Computed values

We ran r²SCAN+rVV10 on a Ge atom (in Cl3Ge; bonded to 3 Cl, and to O of the surface) of reacted GeCl4 (split into Cl3Ge (on Al and O) and Cl (on Al)) on bare α-Al2O3(0001) (coverage 0.73 per nm²) (remark: other products may be lower) and found that its smallest bonded Ge–Cl distance is 2.08 Å, its length of the longest germanium–chlorine bond is 2.23 Å, its interatomic distance of the Ge-O bond (adsorbate to substrate) is 1.76 Å and its Δz above the uppermost heavy atom of the adsorbate-free surface is 1.9 Å.
We ran r²SCAN+rVV10 on a Ge atom (in Cl3Ge; bonded to 3 Cl, and to Ir of the surface) of reacted GeCl4 (split into Cl3Ge (on Ir) and Cl (on Ir)) on bare Ir(111) (coverage 0.98 per nm²) (remark: other products may be lower) and found that its smallest bonded Ge–Cl distance is 2.14 Å, its length of the longest germanium–chlorine bond is 2.30 Å, its interatomic distance of the Ge-Ir bond (adsorbate to substrate) is 2.34 Å and its Δz above the uppermost heavy atom of the adsorbate-free surface is 2.3 Å.